| compound | symmetry | case | method | typical nearest-neighbor distance d(Ru–Ru) [Å] | typical shortest Ru–Al distance for each Ru atom [Å] | typical nearest-neighbor distance d(Al–Al) [Å] |
|---|---|---|---|---|---|---|
| tetragonal Ru₂Al₃ | I4/mmm, no. 139 | randomly located aluminum vacancy defects (V_Al), defect-to-lattice-site ratio 3.0:100, corresponding to 5% of the aluminum positions | GGA-PBEsol | 3.00 | 2.50 | 2.68 |